HSE06 hybrid DFT predicts that an O atom (bonded to 1 Zr at 2.05 Å, 2 Hf at 2.08 to 2.20 Å and 1 La at 2.73 Å; bonded to the added La; 2.8 Å into the orthorhombic Hf0.5Zr0.5O2 from the interface) at an O vacancy with 2 La in place of Zr and Hf beside it (charge 0; 0.8 Å into the orthorhombic Hf0.5Zr0.5O2 from the interface) in a stack of orthorhombic Hf₀.₅Zr₀.₅O₂(100) film on an amorphous SiO₂ substrate (remark: one small model of the interface; the alloy is an ordered stand-in) has an oxygen partial atomic charge (IAO scheme, ground state) of -0.75 e.